First-principles data

the gas-phase oxidative addition TaHCp2 + HF → TaH2Cp2F was studied in ωB97X-D3(BJ), where its d(F–H) of the broken bond in the product equals 2.34 angstrom, its Mayer bond order of the broken F-H bond in the product equals 0.00, its Ta-F distance in the product (new bond) equals 2.01 angstrom, its MBO(Ta–F) for the new bond in the product equals 0.84, its Ta-H distance in the product (new bond) equals 1.76 angstrom and its MBO(Ta–H) for the new bond in the product equals 0.91.
Within r2SCAN+rVV10, a lone Mn atom adsorbed on Ag(111) with both in-plane lattice constants expanded by 1.5% (remark: not checked against measurements) is found to have a ΔE_hop, easy direction of 0.048 eV.
Within HSE06 hybrid DFT, Ca on Ga's site next to Cd on Ga's site in wurtzite GaN (P63mc) (charge -1, spin 1/2, about Cs symmetry, nucleus: N with 3 Ga at 1.90 to 1.91 Å and 1 Cd at 2.16 Å, 3.34 Å from the atom with the most spin, mean of 2 alike) is found to have a ¹⁴N principal hyperfine coupling constant (smallest in magnitude) of 0.02 MHz, a principal component of A(¹⁴N) with the second-largest magnitude of 0.08 MHz, a largest-magnitude principal value of the ¹⁴N hyperfine tensor of 6.13 MHz and a core spin-polarisation contribution to the ¹⁴N Fermi contact term of -1.96 MHz.
Within DD-PBE0 on HSE06 geometries, Sn on Si's site next to Te on Si's site in diamond cubic Si (Fd-3m) (charge +1, spin 1/2, about C3v symmetry, nucleus: Si with 4 Si at 2.35 to 2.36 Å, 3.62 Å from the atom with the most spin, mean of 6 alike) (remark: probably depends on the cell's size; the isotropic part lacks core polarization) is found to have an isotropic hyperfine interaction with the ²⁹Si nucleus of -9.07 MHz and a ²⁹Si anisotropic hyperfine parameter b (with A∥ = a + 2b) of -0.42 MHz.
one Br atom on free-standing graphene with a four-atom hole (one C and its three neighbours) whose 6 rim atoms each carry one H was studied in rev-vdW-DF2 on r2SCAN+rVV10 geometries (remark: r2SCAN+rVV10 missed the one such barrier measured; the atom probably desorbs more easily than it passes; partly strain, at r2SCAN+rVV10's lattice constant), where its penetration barrier through the sheet from the landing site equals 2.01 eV.
Within LAK on r2SCAN geometries, a Zn atom (bonded to 4 O; 3.99 Å from the defect) at interstitial H (charge +1; as a hydroxyl; nearest metals Ga at 2.3 Å, Zn at 2.4 Å, Ga at 2.5 Å, Ga at 2.5 Å and Zn at 2.6 Å) in amorphous Ga-Zn mixed oxide with a molar Ga-to-Zn ratio of 2:1 (remark: such values missed their lab check; a learned potential made the glass) is found to have a QCC C_Q for Zn-67 of -24.8 MHz.
nickel on Si sites in the tetragonal WSi₂(110) / Ti-terminated TiN(111) coincidence interface (one solute per 0.71 nm² of interface, lattice-matched at 4:9 surface cells with a 0.2° twist, mismatch strain of 1.2% and 0.4% taken up by TiN) was studied in r2SCAN meta-GGA (remark: not checked against measurements; an idealized interface, with no sites tried inside the TiN), where its energy of the solute at its most stable segregation site minus that on a substitutional site in bulk WSi₂ equals -0.42 eV.
O_i near the SiO₂/4H-SiC interface, polar (0001) and (000-1) faces (5.0 Å deep in amorphous SiO₂, counted from interface 2 (C face (0001̄) of 4H-SiC), coordinated by 2 Si at charge 0, by 2 Si at charge -2) was studied in HSE06 hybrid DFT (remark: one site in one model; its depth differs with its charge; this method missed its lab check; includes rebonding), where its 1D configuration coordinate offset ΔQ, charge states 0/-1 equals 12.6 amu^½ Å.
Within r2SCAN+rVV10, a single O atom adsorbed on monolayer 1T-PtS₂ (remark: not checked against measurements) is found to have an Eb of the adatom relative to the free atom (negative = bound) of -3.775 eV.
the intermediate in the aqueous cleavage of the Si-N bond of SiF3-NHSiH3 (a cluster model of silicon nitride) by water (no further explicit waters, etchant at 1 mol/L, associative path; at this point: adduct) was studied in ωB97M-V/SMD//B3LYP-D4, where its Si-N Wiberg bond order (bond to the leaving group) equals 0.43, its IAO-derived charge of the silicon center equals 2.02 e, its IAO atomic charge on the departing N atom equals -0.95 e and its Wiberg bond index (WBI) for the new Si-O bond equals 0.73.
Within DFT (PBEsol), a single Nb adatom on Ru(10-10) (remark: the same calculation in r2SCAN+rVV10 missed its lab check on metal adatoms) is found to have an Eb of the adatom relative to the free atom (negative = bound) of -7.951 eV.
Within HSE06 on r2SCAN geometries, an additional iridium atom in the amorphous Hf₂Si₂O₅N₂ matrix (EF = (E_VBM + E_CBM)/2) (remark: not checked against measurements; a learned potential made the glass; no lower charge was tried) is found to have a preferred charge state of 1 e.
Within r2SCAN meta-GGA, 4H-SiC (space group P6₃mc) with 1.56% of the C atoms replaced by Be (7.6×10²⁰ cm⁻³) (dopants: neutral and periodic, site: quasi-cubic, neighbors: 4 Si, lattice: undoped r2SCAN, site symmetry: 3m, SOC: off) (remark: not checked against measurements; another form is close in energy, and other methods may prefer it; the valence band edge is ill-defined) is found to have a theoretical mean energy of the second-lowest minority-spin impurity band in the gap above the valence band edge of 1.46 eV, a theoretical bottom of the second-lowest minority-spin impurity band in the gap above the valence band edge of 1.22 eV, a theoretical maximum energy of the second-lowest minority-spin in-gap impurity band above the VBM of 1.66 eV, a filling of the second-lowest minority-spin impurity band in the gap of 0.0 %, a localisation on Be of the second-lowest minority-spin in-gap impurity band of 24 % and a projected weight on the beryllium dopant's neighbours of the second-lowest minority-spin impurity band in the band gap of 33 %.
a single Zr adatom on bare θ-TaN(0001), ending in Ta was studied in rev-vdW-DF2, where its shortest distance to an Ta atom at the most stable adsorption site equals 2.81 angstrom, its Δz from the clean surface's topmost atom, at the most stable binding site equals 2.18 angstrom, its Bader charge at the lowest-energy site equals 0.47 e and its absolute Hirshfeld spin moment of the adatom at its most stable site equals 1.12 Bohr magnetons.
tetragonal (P42/nmc) HfO2 with Y on 12.5% of the cation sites and W on 6.25% of the cation sites (stress-free, one quasi-random Hf26Y4W2O64 cell) was studied in r2SCAN meta-GGA (remark: the same calculation in r2SCAN+rVV10 missed its lab check; the tetragonal cell is distorted, and is tetragonal only on average), where its ⟨ε^S⟩, static relative permittivity equals 30.4, its lowest eigenvalue of the clamped static dielectric tensor equals 23.5, its middle eigenvalue of the static dielectric tensor at fixed strain equals 33.7 and its largest principal static dielectric constant at fixed strain equals 34.1.
GaSb:Te (F-43m, N_Te = 5.5×10²⁰ cm⁻³, 3.12% of Sb sites) (neutral dopant repeated periodically, cell clamped at the dopant-free r2SCAN+rVV10 lattice, SO coupling ignored) was studied in TASK on r2SCAN geometries (remark: the same calculation in HSE06 missed its lab check; the sampled k-points may miss some valleys), where its optical gap widening in a charged cell of the undoped host with as many extra electrons and a uniform positive background equals 0.597 eV, its electron optical effective mass (undoped host, same electron concentration, jellium background) equals 0.175 mₑ and its Drude plasma frequency of the pristine host with the same electron concentration and a uniform compensating background equals 2.08 eV.
Cr diffusing by the vacancy mechanism in tantalum diboride (P6/mmm, hexagonal) (replacing tantalum, with a tantalum-site vacancy as its partner) was studied in RPBE on r2SCAN geometries (remark: the same calculation in r2SCAN missed its lab check), where its activation energy of diffusion at a fixed vacancy concentration equals 5.06 eV.
Within transition-state theory with Eckart tunneling on ωB97M-V//ωB97X-D3(BJ) (ωB97X-V for some structures), the homogeneous gas reaction in which WHF₅ and BH₃ swap ligands to yield WH₂F₄ and BH₂F (remark: not checked against measurements; overstated, as the saddle lies below the reactants) is found to have a log10 of the high-pressure-limit rate constant (cm³ molecule⁻¹ s⁻¹) at 100 °C of -9.2, a log10 of the high-pressure-limit rate constant (cm³ molecule⁻¹ s⁻¹) at 200 °C of -9.2, a log10 of the high-pressure-limit rate constant (cm³ molecule⁻¹ s⁻¹) at 300 °C of -9.5 and a log10 of the high-pressure-limit rate constant (cm³ molecule⁻¹ s⁻¹) at 400 °C of -10.0.
Within HISS, an O vacancy with added H and F near the interface of amorphous SiO2 on amorphous InGaZnO4 (1.6 Å into the amorphous SiO2 from interface 1) (remark: one site in one model; includes a wider rearrangement of the stack; not checked against measurements) is found to have a binding energy (positive if bound) relative to free H and F atoms, charge +2 before and after of 8.70 eV, a ΔEb (positive if bound) vs. free H and F atoms, EF = Ev of amorphous InGaZnO₄ of 8.70 eV, a H+F co-passivation binding energy relative to one free atom of each (positive if bound), Fermi level at the center of the amorphous InGaZnO₄ bandgap of 8.70 eV and an energy released on binding a free H atom and a free F atom, EF = E_CBM of a-InGaZnO₄ of 8.70 eV.
wurtzite ZnO with Ca on 25% of the cation sites ((0001) film at -2% biaxial strain, one quasi-random Zn36Ca12O48 cell) was studied in DFT-LDA (remark: not checked against measurements), where its k_t² equals 11.2 %.
Within r2SCAN+rVV10//rev-vdW-DF2, SiI on Co/Si-terminated CoSi₂(110) (remark: the same calculation in rev-vdW-DF2 missed its lab check) is found to have an E_f [SiH₄(g)/HI(g)/H₂(g) reference] of -2.03 eV.
the reaction Ni(CO)4* → Ni(CO)3* + CO* on Si-terminated NiSi2(111) precovered with 15.6 Si per nm² (1.15 nm² cell) was studied in r2SCAN+rVV10//rev-vdW-DF2 (remark: this method puts whole depositions too far uphill), where its reaction energy with each species adsorbed separately equals 0.10 eV.
Within r2SCAN+rVV10, the reaction Se-Se + HBr → Se-Br + H-Se of one molecule with one Se-Se bond in amorphous GeSe2 (at one 2.35 Å bond picked as typical, with the attacked Se bonded to 1 Se and 1 Ge, and the leaving Se to 1 Se and 1 Ge at an angle of 91° to the bond, in the product) (remark: a learned potential made the glass) is found to have a distance between the attacked and leaving Se atoms of 2.86 angstrom, a distance of the molecule's bromine atom from the attacked selenium atom of 2.44 angstrom, a distance of the transferred hydrogen atom from the molecule's bromine atom of 5.44 angstrom and a distance d(Se–H) between the leaving and transferred atoms of 1.48 angstrom.
A N–Si defect pair (NO–SiZr) in monoclinic zirconia (P2₁/c, monoclinic) (charge 0, spin 1/2, on the O site with 4 Zr at a mean 2.21 Å, about C1 symmetry, nucleus: Si with 3 O at 1.65 to 1.70 Å and 1 N at 1.77 Å, part of the defect, 1.77 Å from the atom with the most spin) was studied in HSE06 hybrid DFT (remark: this charge is never the stable one), where its spin density integrated over the atom's Voronoi cell equals -0.003 electrons, its s-projected spin magnetization within the atom's PAW sphere equals -0.004 electrons, its p contribution to the site's PAW-sphere spin magnetisation equals -0.007 electrons and its d contribution to the site's PAW-sphere spin magnetisation equals 0.004 electrons.